First-principles data

polar orthorhombic (Pca21) Hf0.5Zr0.5O2 with Sc on 6.25% of the cation sites and compensating vacancies on 1.56% of the O sites (polar-phase (111) in-plane lattice, ε∥ = -1%, this phase in its lowest-energy epitaxial orientation, single quasirandom Hf15Zr15Sc2O63 supercell) was studied in DFT-PBEsol (remark: not checked against measurements), where its energy referenced to the polar Pca21 film equals -0.6 meV per formula unit.